First-principles data

α-quartz SiO2(0001), fully dehydroxylated, Si–O–Si bridged, etch step (*O)3SiF + HF(g) → (*O)2SiF2 + *OH (HF breaking the Si-O back bond; once the site has reacted with 1 HF), A_cell = 1.44 nm²; transition-state theory on HSE06-D3(BJ)//r²SCAN+rVV10 (remark: r2SCAN+rVV10 missed its lab check on barriers); log base 10 of the number of barrier crossings per second per open site from the gas at 25 °C and 1 Torr -13.2; log base 10 of the number of barrier crossings per second per open site from the gas at 250 °C and 1 Torr -6.5; log base 10 of the number of barrier crossings per second per open site from the gas at 600 °C and 1 Torr -2.9; log10 of the rate constant in s⁻¹ for reaction from the adsorbed state at 25 °C -7.8; log10 of the rate constant in s⁻¹ for reaction from the adsorbed state at 250 °C 0.5